First-principles data

revTPSS gives Mg4SO3 in Pm-3m (remark: doubtful: the cell and its end members may not have kept one structure) a mixing energy relative to MgO and MgS in the Fm-3m structure of 339.6 meV atom⁻¹.